DFT results

crystal & case & method & remark & result \\
\hline
an isolated pair of neutral Tl and Pb atoms & lowest electronic state found, relative to the separate atoms & scalar-relativistic r2SCAN & not checked against measurements; lacks spin-orbit coupling, which matters here & interaction potential at an internuclear distance of 1.2 Å 179.6 eV; interaction potential at an internuclear distance of 1.3 Å 117.4 eV; interaction potential at an internuclear distance of 1.4 Å 76.37 eV; interaction potential at an internuclear distance of 1.5 Å 49.73 eV; interaction potential at an internuclear distance of 1.6 Å 32.32 eV; interaction potential at an internuclear distance of 1.8 Å 13.29 eV \\
isolated neutral Sc–Ru atom pair & lowest electronic state found, relative to the separate atoms & scalar-relativistic ωB97M-V & not checked against measurements & interaction potential at an internuclear distance of 0.25 Å 9599.1 eV; interaction potential at an internuclear distance of 0.3 Å 6400.4 eV; interaction potential at an internuclear distance of 0.35 Å 4310.9 eV; interaction potential at an internuclear distance of 0.4 Å 2997.1 eV; interaction potential at an internuclear distance of 0.45 Å 2155.9 eV; interaction potential at an internuclear distance of 0.5 Å 1587.8 eV \\
an isolated pair of neutral As and Rb atoms & lowest electronic state found, relative to the separate atoms & scalar-relativistic PBE0 & not checked against measurements & interaction potential at an internuclear distance of 0.7 Å 612.1 eV; interaction potential at an internuclear distance of 0.8 Å 367.3 eV; interaction potential at an internuclear distance of 0.9 Å 234.0 eV; interaction potential at an internuclear distance of 1 Å 154.6 eV; interaction potential at an internuclear distance of 1.1 Å 103.9 eV; interaction potential at an internuclear distance of 1.2 Å 70.01 eV \\
isolated neutral Si–Xe atom pair & lowest electronic state found, relative to the separate atoms & scalar-relativistic PBE0 & not checked against measurements & interaction potential at an internuclear distance of 0.6 Å 839.6 eV; interaction potential at an internuclear distance of 0.7 Å 513.5 eV; interaction potential at an internuclear distance of 0.8 Å 322.1 eV; interaction potential at an internuclear distance of 0.9 Å 211.8 eV; interaction potential at an internuclear distance of 1 Å 145.2 eV; interaction potential at an internuclear distance of 1.1 Å 102.2 eV \\